Simulation summary

IrZnGa2 (Fm-3m) / r2SCAN / mass density: 11.43 g/cm3 / formation energy with respect to competing phases: 373 meV atom⁻¹ / cohesion energy: 3.63 eV per atom / electronic DOS g(EF): 0.45 per eV per atom
tetragonal BaAl6Ge2 (P4/mmm) / PBEsol / mass density: 4.11 g/cm3 / electronic DOS g(EF): 0.42 per eV per atom
orthorhombic PaRhGa2 (Cmcm) / r2SCAN / mass density: 10.93 g/cm3 / formation energy with respect to competing phases: 27 meV atom⁻¹ / cohesion energy: 5.07 eV per atom / electronic DOS g(EF): 0.36 per eV per atom
rhombohedral SnSb4 (R-3m) / r²SCAN+rVV10 / mass density: 6.98 g/cm3 / cohesion energy: 2.90 eV per atom / electronic DOS g(EF): 0.476 per eV per atom
monoclinic KGeIF2 (P21/m) / r²SCAN+rVV10 / mass density: 3.53 g/cm3 / formation energy with respect to competing phases: 84 meV atom⁻¹ / cohesion energy: 3.68 eV per atom
orthorhombic CaPbTi2O6 (Amm2) / r²SCAN+rVV10 / mass density: 5.88 g/cm3 / formation energy with respect to competing phases: 19 meV atom⁻¹ / cohesion energy: 6.26 eV per atom
trigonal GeCl2 (P-3m1) / r²SCAN+rVV10 / mass density: 3.13 g/cm3 / cohesion energy: 3.10 eV per atom
trigonal kalsilite (KAlSiO4) / r2SCAN / mass density: 2.61 g/cm3 / formation energy with respect to competing phases: -53 meV atom⁻¹ / cohesion energy: 5.95 eV per atom; vs observed: KAlSiO4 (kaliophilite): density 2.65 g/cm³ (X-ray density)